Q: What does r²SCAN+rVV10 give for triclinic (H3O)BF4 in P-1, triclinic?
A: The mean Bader charge (H) is 0.70 e, the mean Bader charge (B) is 2.52 e, the mean Bader charge (O) is -1.24 e and the mean Bader charge (F) is -0.85 e.